Calculated properties

We ran r2SCAN+SOC on electron carriers in Rb₂OHBr (P2₁/m) and found that its Seebeck coefficient at 600 K and a carrier concentration of 1e+18 cm⁻³ is -467 μV K⁻¹, its Seebeck coefficient at 600 K and a carrier concentration of 1e+19 cm⁻³ is -272 μV K⁻¹ and its Seebeck coefficient at 600 K and a carrier concentration of 1e+20 cm⁻³ is -106 μV K⁻¹.

When electron carriers in ScAgF₄ (P2₁/c) is calculated with r2SCAN+SOC, the Seebeck coefficient at 600 K and a carrier concentration of 1e+18 cm⁻³ is -527 μV K⁻¹, the Seebeck coefficient at 600 K and a carrier concentration of 1e+19 cm⁻³ is -330 μV K⁻¹ and the Seebeck coefficient at 600 K and a carrier concentration of 1e+20 cm⁻³ is -149 μV K⁻¹.

When electron carriers in BiAgBaSe₃ (P2₁/m) is calculated with HSE06+SOC, the Seebeck coefficient at 600 K and a carrier concentration of 1e+18 cm⁻³ is -514 μV K⁻¹, the Seebeck coefficient at 600 K and a carrier concentration of 1e+19 cm⁻³ is -317 μV K⁻¹, the Seebeck coefficient at 600 K and a carrier concentration of 1e+20 cm⁻³ is -130 μV K⁻¹ and the Seebeck coefficient at 600 K and a carrier concentration of 1e+21 cm⁻³ is -15 μV K⁻¹.

When electron carriers in Ta₂BiO₆F (Imma) is calculated with HSE06+SOC, the Seebeck coefficient at 600 K and a carrier concentration of 1e+18 cm⁻³ is -585 μV K⁻¹, the Seebeck coefficient at 600 K and a carrier concentration of 1e+19 cm⁻³ is -389 μV K⁻¹, the Seebeck coefficient at 600 K and a carrier concentration of 1e+20 cm⁻³ is -212 μV K⁻¹ and the Seebeck coefficient at 600 K and a carrier concentration of 1e+21 cm⁻³ is -101 μV K⁻¹.

When holes in KCa4(BO3)3 (Ama2) is calculated with HSE06+SOC (remark: The holes are so heavy that they may hop rather than move in bands, which the calculation assumes), the Seebeck coefficient at 600 K and a carrier concentration of 1e+18 cm⁻³ is 742 μV K⁻¹, the Seebeck coefficient at 600 K and a carrier concentration of 1e+19 cm⁻³ is 544 μV K⁻¹, the Seebeck coefficient at 600 K and a carrier concentration of 1e+20 cm⁻³ is 345 μV K⁻¹ and the Seebeck coefficient at 600 K and a carrier concentration of 1e+21 cm⁻³ is 145 μV K⁻¹.

When free holes in AlSiS (R-3m) is calculated with HSE06+SOC, the Seebeck coefficient at 600 K and a carrier concentration of 1e+18 cm⁻³ is 584 μV K⁻¹, the Seebeck coefficient at 600 K and a carrier concentration of 1e+19 cm⁻³ is 386 μV K⁻¹, the Seebeck coefficient at 600 K and a carrier concentration of 1e+20 cm⁻³ is 190 μV K⁻¹ and the Seebeck coefficient at 600 K and a carrier concentration of 1e+21 cm⁻³ is 31 μV K⁻¹.

When electron carriers in low kalsilite (AlKSiO₄) is calculated with HSE06+SOC, the Seebeck coefficient at 600 K and a carrier concentration of 1e+18 cm⁻³ is -492 μV K⁻¹, the Seebeck coefficient at 600 K and a carrier concentration of 1e+19 cm⁻³ is -297 μV K⁻¹ and the Seebeck coefficient at 600 K and a carrier concentration of 1e+20 cm⁻³ is -124 μV K⁻¹.

When electrons in Ba2Ta2O7 (C2/m) is calculated with HSE06+SOC, the Seebeck coefficient at 600 K and a carrier concentration of 1e+18 cm⁻³ is -504 μV K⁻¹, the Seebeck coefficient at 600 K and a carrier concentration of 1e+19 cm⁻³ is -308 μV K⁻¹ and the Seebeck coefficient at 600 K and a carrier concentration of 1e+20 cm⁻³ is -131 μV K⁻¹.